Calculated properties

r2SCAN gives B4LaMo [Pbam, no. 55] an average volume per atom of 12 Å³/atom. r2SCAN gives Hf2MnNi9 [P4/mmm, no. 123] a ΔEf of -0.4 eV/atom. r2SCAN predicts that Mg3N2 (magnesium nitride) [P63/mmc, no. 194] has an average QTAIM atomic volume of Mg of 5.4 Å³ and an average QTAIM atomic volume of N of 23.2 Å³. r2SCAN predicts that In3NbPt12 [P4/mmm, no. 123] has an interband ε2 at 3 eV of 20 and an interband ε2 at 5 eV of 6.9.